DFT results

* orthorhombic TiGeO$_4$ (Pnc2): rigid-ion Morse (force field) ΔH$_{mix}$ relative to GeO$_2$ (Pbcn) and TiO$_2$ (Pbcn) 8.629 meV per atom